calcium copper selenide (CaCuSe2) (P4/mmm) was studied in DFT (LDA), where its frequency of the lowest Γ-point optical mode (negative values denote imaginary frequencies) equals -65.61 cm⁻¹.